palladium replacing one silicon atom in the topmost atomic plane of the nickel/silicon-terminated (111) surface of NiSi, axes b < a < c
functional: rev-vdW-DF2
z(Pd) − z(top atoms of clean surface): 0.07 angstrom
Pd displacement from the ideal lattice site: 0.41 angstrom
Pd–Si nearest-neighbour distance: 2.41 angstrom
Pd–Ni nearest-neighbour distance: 2.53 angstrom
Pd Bader charge: -0.36 e
largest atomic displacement in the host lattice: 1.07 angstrom

Mo(110) with one Mo atom 4.4 Å below the surface replaced by Pd
functional: rev-vdW-DF2
z(Pd) − z(top atoms of clean surface): -4.39 angstrom
Pd displacement from the ideal lattice site: 0.02 angstrom
Pd–Mo nearest-neighbour distance: 2.76 angstrom
Pd Bader charge: -0.81 e
largest atomic displacement in the host lattice: 0.05 angstrom

Pd_Ti in TiSi2(111) (C54 phase, Si-terminated, site depth 1.8 Å), axes a < b < c
functional: rev-vdW-DF2
remark: the clean surface is partly reconstructed
z(Pd) − z(top atoms of clean surface): -2.11 angstrom
Pd displacement from the ideal lattice site: 0.35 angstrom
Pd–Si nearest-neighbour distance: 2.47 angstrom
Pd Bader charge: -0.64 e
largest atomic displacement in the host lattice: 0.29 angstrom